Calculated properties

- shandite-type Pd3Pb2Se2, r2SCAN lattice parameters and atomic positions: LAK + Boltzmann transport with a constant mean free path (remark: the same calculation in r2SCAN missed its lab check; the mean Hall coefficient's sign depends on the scattering that is assumed) ordinary R_H (B ∥ a, B → 0, 295 K) 6.61 ×10⁻¹⁰ m³/C, ordinary weak-field Hall coefficient at 295 K with the field along the c axis (negative for electron-like carriers) 5.13 ×10⁻¹⁰ m³/C, ordinary Hall effect (OHE) coefficient averaged over orientations at 295 K (weak field, negative for electrons) 6.11 ×10⁻¹⁰ m³/C
- fluorite-type LaH2 (Fm-3m), r2SCAN structure: LAK + Boltzmann transport with a constant relaxation time (remark: the same calculation in r2SCAN missed its lab check on Hall coefficients for a constant mean free path) initial slope dρ_H/dB of the ordinary Hall resistivity at 295 K (negative if electron-like) -0.865 ×10⁻¹⁰ m³/C
- δ-Ni5Ga3, after r2SCAN structural relaxation, unit cell with c < a < b: LAK + Boltzmann transport with a constant mean free path (remark: the same calculation in r2SCAN missed its lab check; a component's sign depends on the scattering that is assumed) ordinary R_H (B ∥ a, B → 0, 295 K) -2.29 ×10⁻¹⁰ m³/C, ordinary low-field Hall coefficient R_H for B ∥ b at 295 K (negative for electrons) -3.74 ×10⁻¹⁰ m³/C, ordinary weak-field Hall coefficient at 295 K with the field along the c axis (negative for electron-like carriers) -0.660 ×10⁻¹⁰ m³/C, ordinary Hall effect (OHE) coefficient averaged over orientations at 295 K (weak field, negative for electrons) -2.23 ×10⁻¹⁰ m³/C
- Pt2Te3 (R-3m, no. 166), r2SCAN lattice parameters and atomic positions: LAK + Boltzmann transport with a constant mean free path (remark: the same calculation in r2SCAN missed its lab check; without dispersion, so weakly bound layers or chains may lie too far apart; so anisotropic that a polycrystal's value can lie far from the mean) ordinary R_H (B ∥ a, B → 0, 295 K) 7.59 ×10⁻¹⁰ m³/C, ordinary weak-field Hall coefficient at 295 K with the field along the c axis (negative for electron-like carriers) 7.65 ×10⁻¹⁰ m³/C, ordinary Hall effect (OHE) coefficient averaged over orientations at 295 K (weak field, negative for electrons) 7.61 ×10⁻¹⁰ m³/C
- CsCl-type LaZn (Pm-3m, no. 221), r2SCAN lattice parameters and atomic positions: r2SCAN with spin–orbit coupling + Boltzmann transport with a constant relaxation time (remark: the same calculation in r2SCAN missed its lab check on Hall coefficients for a constant mean free path; the lattice has imaginary phonons at 295 K in one or more functionals) initial slope dρ_H/dB of the ordinary Hall resistivity at 295 K (negative if electron-like) -2.82 ×10⁻¹⁰ m³/C
- Mg3Hg (R32), r2SCAN structure: r2SCAN + Boltzmann transport with a constant mean free path (remark: this method missed its lab check; the mean Hall coefficient's sign depends on the scattering that is assumed; the bands' parts of the mean Hall coefficient nearly cancel, so unequal scattering could change even its sign) ordinary R_H (B ∥ a, B → 0, 295 K) -0.637 ×10⁻¹⁰ m³/C, ordinary weak-field Hall coefficient at 295 K with the field along the c axis (negative for electron-like carriers) -1.20 ×10⁻¹⁰ m³/C, ordinary Hall effect (OHE) coefficient averaged over orientations at 295 K (weak field, negative for electrons) -0.824 ×10⁻¹⁰ m³/C
- Ba3Cd2Sb4 (C2/m, no. 12), relaxed using the r2SCAN functional, b the shortest axis and a the longest: HSE06 + Boltzmann transport with a constant mean free path (remark: the same calculation in r2SCAN missed its lab check; without dispersion, so weakly bound layers or chains may lie too far apart; its Fermi surface is small, so slight doping could change this greatly; this method found a gap on its coarse mesh, which may be false; so anisotropic that a polycrystal's value can lie far from the mean) ordinary Hall effect (OHE) coefficient averaged over orientations at 295 K (weak field, negative for electrons) 236 ×10⁻¹⁰ m³/C
- antiperovskite Sc3TlC, r2SCAN lattice parameters and atomic positions: HSE06 + Boltzmann transport with a constant relaxation time (remark: the same calculation in r2SCAN missed its lab check on Hall coefficients for a constant mean free path; its Fermi surface is small, so slight doping could change this greatly) initial slope dρ_H/dB of the ordinary Hall resistivity at 295 K (negative if electron-like) -127 ×10⁻¹⁰ m³/C
- Ni3Bi2S2 (C2/m, no. 12), DFT structure at the r2SCAN level, a axis longest and c shortest: r2SCAN with spin–orbit coupling + Boltzmann transport with a constant relaxation time (remark: the same calculation in r2SCAN missed its lab check on Hall coefficients for a constant mean free path) ordinary Hall effect (OHE) coefficient averaged over orientations at 295 K (weak field, negative for electrons) -0.767 ×10⁻¹⁰ m³/C
- C15 LuRh2 (Fd-3m), r2SCAN structure: r2SCAN + Boltzmann transport with a constant mean free path (remark: this method missed its lab check; the bands' parts of the mean Hall coefficient nearly cancel, so unequal scattering could change even its sign) initial slope dρ_H/dB of the ordinary Hall resistivity at 295 K (negative if electron-like) 1.68 ×10⁻¹⁰ m³/C
- Rb2Hg7 (P-3m1), r2SCAN structure: PBEsol + Boltzmann transport with a constant relaxation time (remark: the same calculation in r2SCAN missed its lab check on Hall coefficients for a constant mean free path) ordinary R_H (B ∥ a, B → 0, 295 K) -2.64 ×10⁻¹⁰ m³/C, ordinary weak-field Hall coefficient at 295 K with the field along the c axis (negative for electron-like carriers) 6.61 ×10⁻¹⁰ m³/C, ordinary Hall effect (OHE) coefficient averaged over orientations at 295 K (weak field, negative for electrons) 0.443 ×10⁻¹⁰ m³/C
- Mg3Pd (P6_3/mmc, no. 194), r2SCAN lattice parameters and atomic positions: r2SCAN with spin–orbit coupling + Boltzmann transport with a constant mean free path (remark: the same calculation in r2SCAN missed its lab check; a component's sign depends on the scattering that is assumed) ordinary R_H (B ∥ a, B → 0, 295 K) -0.445 ×10⁻¹⁰ m³/C, ordinary weak-field Hall coefficient at 295 K with the field along the c axis (negative for electron-like carriers) 0.745 ×10⁻¹⁰ m³/C, ordinary Hall effect (OHE) coefficient averaged over orientations at 295 K (weak field, negative for electrons) -0.048 ×10⁻¹⁰ m³/C
- RbAu4In2 (I4/mcm, no. 140), r2SCAN lattice parameters and atomic positions: r2SCAN with spin–orbit coupling + Boltzmann transport with a constant relaxation time (remark: the same calculation in r2SCAN missed its lab check on Hall coefficients for a constant mean free path; the mean Hall coefficient's sign depends on the scattering that is assumed; so anisotropic that a polycrystal's value can lie far from the mean) ordinary R_H (B ∥ a, B → 0, 295 K) -2.11 ×10⁻¹⁰ m³/C, ordinary weak-field Hall coefficient at 295 K with the field along the c axis (negative for electron-like carriers) 9.54 ×10⁻¹⁰ m³/C, ordinary Hall effect (OHE) coefficient averaged over orientations at 295 K (weak field, negative for electrons) 1.77 ×10⁻¹⁰ m³/C
- T2-phase Ta5GeB2, r2SCAN lattice parameters and atomic positions: HSE06 + Boltzmann transport with a constant mean free path (remark: the same calculation in r2SCAN missed its lab check) ordinary R_H (B ∥ a, B → 0, 295 K) 4.44 ×10⁻¹⁰ m³/C, ordinary weak-field Hall coefficient at 295 K with the field along the c axis (negative for electron-like carriers) 4.81 ×10⁻¹⁰ m³/C, ordinary Hall effect (OHE) coefficient averaged over orientations at 295 K (weak field, negative for electrons) 4.56 ×10⁻¹⁰ m³/C
- Ti3Rh2In3 (P-62m, no. 189), r2SCAN lattice parameters and atomic positions: LAK + Boltzmann transport with a constant mean free path (remark: the same calculation in r2SCAN missed its lab check; a component's sign depends on the scattering that is assumed; so anisotropic that a polycrystal's value can lie far from the mean) ordinary R_H (B ∥ a, B → 0, 295 K) -1.62 ×10⁻¹⁰ m³/C, ordinary weak-field Hall coefficient at 295 K with the field along the c axis (negative for electron-like carriers) -28.6 ×10⁻¹⁰ m³/C, ordinary Hall effect (OHE) coefficient averaged over orientations at 295 K (weak field, negative for electrons) -10.6 ×10⁻¹⁰ m³/C
- LaAuSb2 (P4/nmm, no. 129), r2SCAN lattice parameters and atomic positions: r2SCAN with spin–orbit coupling + Boltzmann transport with a constant relaxation time (remark: the same calculation in r2SCAN missed its lab check on Hall coefficients for a constant mean free path; without dispersion, so weakly bound layers or chains may lie too far apart; the mean Hall coefficient's sign depends on the scattering that is assumed; so anisotropic that a polycrystal's value can lie far from the mean) ordinary R_H (B ∥ a, B → 0, 295 K) -17.3 ×10⁻¹⁰ m³/C, ordinary weak-field Hall coefficient at 295 K with the field along the c axis (negative for electron-like carriers) 0.756 ×10⁻¹⁰ m³/C, ordinary Hall effect (OHE) coefficient averaged over orientations at 295 K (weak field, negative for electrons) -11.2 ×10⁻¹⁰ m³/C
- LuIrSn (P-62m, no. 189), r2SCAN lattice parameters and atomic positions: HSE06 + Boltzmann transport with a constant mean free path (remark: the same calculation in r2SCAN missed its lab check; a component's sign depends on the scattering that is assumed; so anisotropic that a polycrystal's value can lie far from the mean) ordinary R_H (B ∥ a, B → 0, 295 K) -0.328 ×10⁻¹⁰ m³/C, ordinary weak-field Hall coefficient at 295 K with the field along the c axis (negative for electron-like carriers) 13.5 ×10⁻¹⁰ m³/C, ordinary Hall effect (OHE) coefficient averaged over orientations at 295 K (weak field, negative for electrons) 4.29 ×10⁻¹⁰ m³/C
- Nb4CoSi (P4/mcc, no. 124), r2SCAN lattice parameters and atomic positions: PBEsol + Boltzmann transport with a constant relaxation time (remark: the same calculation in r2SCAN missed its lab check on Hall coefficients for a constant mean free path; a component's sign depends on the scattering that is assumed) ordinary R_H (B ∥ a, B → 0, 295 K) 2.55 ×10⁻¹⁰ m³/C, ordinary weak-field Hall coefficient at 295 K with the field along the c axis (negative for electron-like carriers) -0.187 ×10⁻¹⁰ m³/C, ordinary Hall effect (OHE) coefficient averaged over orientations at 295 K (weak field, negative for electrons) 1.64 ×10⁻¹⁰ m³/C
- HfSb (P2_13, no. 198), r2SCAN lattice parameters and atomic positions: HSE06 + Boltzmann transport with a constant mean free path (remark: the same calculation in r2SCAN missed its lab check; the mean Hall coefficient's sign depends on the scattering that is assumed) initial slope dρ_H/dB of the ordinary Hall resistivity at 295 K (negative if electron-like) 1.09 ×10⁻¹⁰ m³/C
- YHg (Pm-3m, no. 221), r2SCAN lattice parameters and atomic positions: r2SCAN + Boltzmann transport with a constant mean free path (remark: this method missed its lab check; the mean Hall coefficient's sign depends on the scattering that is assumed) initial slope dρ_H/dB of the ordinary Hall resistivity at 295 K (negative if electron-like) 1.09 ×10⁻¹⁰ m³/C
- V3CAs (Cmcm, no. 63), r2SCAN-relaxed structure, a < c < b: HSE06 + Boltzmann transport with a constant mean free path (remark: the same calculation in r2SCAN missed its lab check) ordinary R_H (B ∥ a, B → 0, 295 K) -2.17 ×10⁻¹⁰ m³/C, ordinary low-field Hall coefficient R_H for B ∥ b at 295 K (negative for electrons) -0.847 ×10⁻¹⁰ m³/C, ordinary weak-field Hall coefficient at 295 K with the field along the c axis (negative for electron-like carriers) -2.27 ×10⁻¹⁰ m³/C, ordinary Hall effect (OHE) coefficient averaged over orientations at 295 K (weak field, negative for electrons) -1.76 ×10⁻¹⁰ m³/C
- RbCu4S3 (P4/mmm, no. 123), r2SCAN lattice parameters and atomic positions: r2SCAN with spin–orbit coupling + Boltzmann transport with a constant mean free path (remark: the same calculation in r2SCAN missed its lab check; so anisotropic that a polycrystal's value can lie far from the mean) ordinary R_H (B ∥ a, B → 0, 295 K) 11.4 ×10⁻¹⁰ m³/C, ordinary weak-field Hall coefficient at 295 K with the field along the c axis (negative for electron-like carriers) 7.29 ×10⁻¹⁰ m³/C, ordinary Hall effect (OHE) coefficient averaged over orientations at 295 K (weak field, negative for electrons) 10.0 ×10⁻¹⁰ m³/C
- Pt3Sb (I4/mmm), r2SCAN structure: HSE06 + Boltzmann transport with a constant relaxation time (remark: the same calculation in r2SCAN missed its lab check on Hall coefficients for a constant mean free path; so anisotropic that a polycrystal's value can lie far from the mean) ordinary R_H (B ∥ a, B → 0, 295 K) 22.2 ×10⁻¹⁰ m³/C, ordinary weak-field Hall coefficient at 295 K with the field along the c axis (negative for electron-like carriers) 14.1 ×10⁻¹⁰ m³/C, ordinary Hall effect (OHE) coefficient averaged over orientations at 295 K (weak field, negative for electrons) 19.5 ×10⁻¹⁰ m³/C
- HfBeSi (P6_3/mmc, no. 194), r2SCAN lattice parameters and atomic positions: r2SCAN with spin–orbit coupling + Boltzmann transport with a constant mean free path (remark: the same calculation in r2SCAN missed its lab check; a component's sign depends on the scattering that is assumed) ordinary R_H (B ∥ a, B → 0, 295 K) 38.3 ×10⁻¹⁰ m³/C, ordinary weak-field Hall coefficient at 295 K with the field along the c axis (negative for electron-like carriers) -7.32 ×10⁻¹⁰ m³/C, ordinary Hall effect (OHE) coefficient averaged over orientations at 295 K (weak field, negative for electrons) 23.1 ×10⁻¹⁰ m³/C